We ran r2SCAN meta-GGA on a (112̄0) slab of PbZr₂C MAX phase (slab thickness = 8.4 Å) and found that its work function is 3.5 eV. When a (100) slab of orthorhombic Cu₂SiTe₃ [Imm2] (slab thickness = 6.3 Å) is calculated with r²SCAN+SOC, the work function is 5.2 eV. When a (100) slab of tetragonal Zn₂Cu₄Y [I4/mmm] (slab thickness = 6.4 Å) is calculated with vdW-DF-cx, the work function is 4.0 eV. When a (001) slab of orthorhombic ordered PtGe₀.₅Sn₀.₅ [Pmmn] (slab thickness = 13.7 Å) is calculated with r²SCAN+rVV10 (remark: doubtful), the work function is 4.6 eV. We ran optB86b-vdW on a two-dimensional crystal of monoclinic SnHf₃Se₈ [P2/m] (1L) and found that its work function is 5.9 eV. When a (112̄0) slab of rhombohedral Cu₂RhBa [R3̄m] (slab thickness = 8.5 Å) is calculated with DFT (PBEsol), the work function is 3.4 eV. When a (100) slab of orthorhombic AgW₇ [Cmmm] (slab thickness = 7.9 Å) is calculated with DFT (PBEsol), the work function is 4.3 eV. We ran r2SCAN meta-GGA on the (110) surface of Ti5RuFe4 [P4/mmm] (8.3 Å film) and found that its work function is 4.6 eV. When a (100) slab of tetragonal AlMn₂Si [I4/mmm] (slab thickness = 7.5 Å) is calculated with HSE06 hybrid DFT, the work function is 4.2 eV. When a (110) slab of tetragonal TiZr₂Mg [P4/mmm] (slab thickness = 8.5 Å) is calculated with r2SCAN meta-GGA, the work function is 3.7 eV. We ran HSE06 hybrid DFT on the (010) surface of NiAuZn3 [P21/m] (7.3 Å film) and found that its work function is 4.4 eV. We ran rVV10 on a sheet of Zr2Se3Te [Cm] (2 layers) and found that its work function is 5.2 eV. When a (001) slab of tetragonal FeHfGe [P4/nmm] (slab thickness = 12.4 Å) is calculated with HSE06 hybrid DFT, the work function is 3.8 eV. When a (101̄0) slab of rhombohedral ZnRh₄Hf₂Sc [R3̄m] (slab thickness = 5.2 Å) is calculated with HSE12s, the work function is 3.7 eV. We ran HSE06 hybrid DFT on the (010) surface of RuCrP2 [Pmc21] (12.2 Å film) and found that its work function is 4.1 eV. When a (010) slab of monoclinic Pt₃Si (slab thickness = 3.9 Å) is calculated with r2SCAN meta-GGA, the work function is 5.1 eV. We ran DFT (PBEsol) on a (100) slab of tetragonal PdBaSiGe₂ [I4mm] (slab thickness = 9.0 Å) and found that its work function is 3.7 eV. We ran r²SCAN+rVV10 on a (112̄0) slab of rhombohedral GaCuNiLa [R3m] (slab thickness = 6.3 Å) and found that its work function is 3.6 eV. When a slab model of the (100) surface of Ir₂YP₂ (film thickness ~8 Å, plane indexed on the ordered lattice, Rh replacing the outermost Ir atoms) is calculated with DFT (PBEsol), the work function is 4.2 eV. We ran DFT (PBEsol) on a (100) film of Ta2Al3 (about 9 Å thick) and found that its work function is 4.3 eV. When a (0001) slab of trigonal CoRu₂ [P3̄m1] (slab thickness = 12.6 Å) is calculated with optB88-vdW, the work function is 5.2 eV. We ran DFT (PBEsol) on a (101) slab of tetragonal Al₄FeMn [P4/mmm] (slab thickness = 5.6 Å) (remark: doubtful) and found that its work function is 4.3 eV. We ran r²SCAN+D3(BJ) on a two-dimensional crystal of monoclinic Ta₇Se₁₂ [C2/m] (1L) and found that its work function is 5.5 eV. We ran r2SCAN meta-GGA on the (001) surface of SrBiAs [Cmcm] (10.8 Å film) and found that its work function is 3.7 eV.